Computed values

ZB gallium arsenide, As-on-Ga antisite defect neighboring Cu substituting for Ga, minimum-energy configuration at every charge state
functional: HSE06
V_rel (q = -1, EF = VBM): 2.0 Å^3
ΔV_rel (q = -1, EF = EC): -16.8 Å^3
rate of change of the formation energy with equibiaxial tensile strain in (001), charge -1, Fermi level at the top of the valence band: -10 meV/%
rate of change of the formation energy with uniaxial-stress tensile strain along [110], q = -1, Fermi energy at the valence band edge, lowest value over orientations: -14 meV/%
upper limit over orientations of the formation energy vs. tensile strain slope, uniaxial stress along [110], charge -1, Fermi energy at the valence band edge: 4 meV/%

alpha-alumina, Mg substituting for Al neighboring Si substituting for Al, minimum-energy configuration at every charge state
functional: HSEsol
remark: not checked against measurements
V_rel (q = +1, EF = VBM): 2.4 Å^3
ΔV_rel (q = +1, EF = EC): 10.4 Å^3